Calculated properties

AMSET without the carriers' screening of phonons (r2SCAN's bands fitted to HSE06's, with spin-orbit coupling) predicts that spinel MgSc2Te4 has a share of polar phonons in the pure crystal's scattering of holes at 300 K of 94 %, a ratio of the best axis's peak power factor with holes at 300 K by AMSET to the worst axis's at that doping of 1.0, a peak power factor with holes at 300 K by AMSET along the best axis of 6.5 μW/(cm K²), a conductivity with 10¹⁹ holes per cm³ at 300 K by AMSET of 86 S/cm and a mobility with 10¹⁹ holes per cm³ at 300 K by AMSET of 54 cm²/(V s).

AMSET without the carriers' screening of phonons (r2SCAN's bands fitted to HSE06's, with spin-orbit coupling) gives Al4GeSb2Te [I-42m] a share of polar phonons in the pure crystal's scattering of holes at 300 K of 83 %, a ratio of the best axis's peak power factor with holes at 300 K by AMSET to the worst axis's at that doping of 1.0, a peak power factor with holes at 300 K by AMSET along the best axis of 15.7 μW/(cm K²), a conductivity with 10¹⁹ holes per cm³ at 300 K by AMSET of 179 S/cm and a mobility with 10¹⁹ holes per cm³ at 300 K by AMSET of 112 cm²/(V s).